Calculated properties

r2SCAN meta-GGA predicts that AlZn$_6$AgTe$_2$S$_6$ in Pmn2$_1$, orthorhombic has a density of 4.58 g/cm³, an energy above competing phases of 48 meV/atom and a cohesive energy of 3.16 eV/atom.
r²SCAN+rVV10 predicts that VCuTl$_2$Se$_4$(013) in Fddd, orthorhombic has a surface energy of 0.28 J/m2.
r²SCAN+U+rVV10 predicts that barium molybdate in Ia$\bar{3}$d, cubic has a shear modulus of 16 GPa and a Young's modulus of 42 GPa.
r2SCAN meta-GGA predicts that Ta$_7$HfO$_{20}$ in P1, triclinic has a bulk modulus of 126 GPa.
r2SCAN meta-GGA gives TaTiSrKN$_4$ in P4/nmm, tetragonal a formation energy of -1.31 eV/atom.
r2SCAN meta-GGA gives Ga$_{13}$Cu$_2$Ni$_4$Co$_{18}$Fe$_{10}$Nb in Pm, monoclinic a volume of 11.9 Å³/atom.
r²SCAN+rVV10 gives GaYCaGeO$_6$ in I4$_1$/a, tetragonal a shear modulus of 69 GPa and a Young's modulus of 179 GPa.
r2SCAN meta-GGA predicts that the (110) surface of AgMg8Cd7Te16 in P1 has a surface energy of 0.29 J/m2.
r2SCAN meta-GGA predicts that the (100) surface of zinc-blende BP in F-43m (remark: may be polar) has a surface energy of 2.43 J/m2.
r²SCAN+U predicts that MoY$_3$O$_7$(011) in C222$_1$, orthorhombic has an adsorption energy of H on an anion of -0.91 eV.
r²SCAN+rVV10 predicts that AgCsTe(100) in P$\bar{1}$, triclinic has a surface energy of 0.28 J/m2.
r2SCAN meta-GGA gives Pb$_2$HfSc$_2$N$_2$(0001) in P$\bar{3}$m1, trigonal (remark: on (0001), next to Pb) a barrier to splitting gaseous H2 in r2SCAN of 1.52 eV, a transition-state energy for splitting H2 in r2SCAN of 1.52 eV and an energy of H2's fragments side by side in r2SCAN of 1.06 eV.